Calculated properties

We ran r2SCAN on La$_4$Sc$_2$O$_9$ [P3m1] and found that its mean atomic volume is 14.7 Å3/atom.
We ran r2SCAN on Mg2 Pb4 S1 Se4 Te1 [C2/m] and found that its directional harmonic mean hole mass ⟨1/m$_h$*⟩⁻¹ is 0.223 mₑ.
When Cu$_2$AgZn [P4mm] is calculated with HSE06 (remark: doubtful: it includes the strain energy of another functional's geometry), the E$_{form}$ is -0.01 eV/atom.
When MnAlPb [Pnma] is calculated with PBEsol, the net magnetic moment μ is 0.93 μB/atom.
When KAlSi [P63/mmc] is calculated with PBEsol, the single-crystal elastic constant C13 is 5.80 GPa, the single-crystal elastic constant C33 is 41.12 GPa, the single-crystal elastic constant C44 is 13.46 GPa, the Voigt-Reuss-Hill Poisson ratio ν$_{VRH}$ is 0.214, the isotropic aggregate V$_P$ is 5.981 km s⁻¹ and the transverse sound velocity v$_t$ of the polycrystalline aggregate is 3.607 km s⁻¹.
We ran PBEsol on CaFeF$_6$ [R$\bar{3}$] and found that its net magnetic moment μ is 0.50 μB/atom.
We ran AM05 on Ag$_2$Cu [P6$_3$/mmc] and found that its N(E) within ~0.2 eV of E$_F$ is 0.275 states/eV per atom.
When ZnMoO4 [P2/c] is calculated with r2SCAN, the calculated lowest direct bandgap is 2.563 eV. Experiment gives ZnMoO4 (P2/c) a band gap of 3.22 eV (wolframite).
We ran HSE06 on Ru5Ni [P-6m2] and found that its bulk elastic modulus is 329 GPa.
We ran LDA (VWN) on ScSe (scandium monoselenide) [P$\bar{6}$m2] and found that its N(E) within ~0.2 eV of E$_F$ is 1.433 states/eV per atom, its Fermi velocity averaged over the Fermi surface is 2.180 10⁵ m/s, its direction-averaged ω$_p$ is 3.616 eV, its basal-plane Drude plasma energy ħω_p is 3.772 eV, its c-axis Drude plasma frequency is 3.281 eV and its direction-averaged ρλ is 10.42 10⁻¹⁶ Ω m².
We ran PBEsol+D3(BJ) on Cd$_4$Pb$_2$SSe$_5$ [P3m1] and found that its calculated lowest direct bandgap is 1.121 eV.
We ran r2SCAN on ZrNbAlC [P$\bar{6}$m2] and found that its phonon resistivity ρ$_{ph}$ perpendicular to c at T = 300 K is 34.09 μΩ cm, its phonon-limited electrical resistivity ρ$_c$ at 300 K is 60.00 μΩ cm, its electron-phonon coupling strength λ is 0.384 and its electronic mean free path ℓ at 300 K is 6.127 nm.
When TlIn$_3$H$_4$Te$_4$ [P1] is calculated with MACE-MPA-0+D3(BJ) (machine-learned potential) (remark: doubtful: it relaxed to a cell whose proportions differ from the given one's by over 8%), the mean atomic volume is 31.1 Å3/atom.
When Cd$_4$Zn$_4$S$_5$Se$_3$ [P3m1] is calculated with PET-MAD-S 1.6 (machine-learned potential), the mean atomic volume is 23.6 Å3/atom.
We ran DD-RSH-CAM on InTaO$_4$ (indium tantalate) [Cmmm] (+2% uniaxial strain along [100], other dimensions held) and found that its calculated electronic band gap is 4.88 eV.
When Co$_3$PtN [Pm$\bar{3}$m] is calculated with HSE06, the N(E) within ~0.2 eV of E$_F$ is 0.199 states/eV per atom, the near-E$_F$ spin polarization is -55.51 %, the single-crystal elastic constant C11 is 105.4 GPa, the single-crystal elastic constant C12 is 131.5 GPa, the single-crystal elastic constant C44 is 64.93 GPa and the max. atomic spin moment m$_s$ is 2.034 Bohr magnetons.